Computed values

Crystal & Method & Remark & d_min(adatom–Pt) at the saddle point of the lowest-energy hopping path [angstrom] & Transition-state height above the clean surface's topmost atom, for the lowest-barrier hop [angstrom] & QTAIM (Bader) charge at the saddle point of the lowest-barrier hop [e] & Magnitude of the adatom's Hirshfeld spin moment at the transition state of the lowest-barrier hop [μB] \\
\hline
a single Na adatom on Pt(111) & r2SCAN+rVV10 & the program warned about an electronic state & 2.84 & 2.46 & 0.88 & 0.00 \\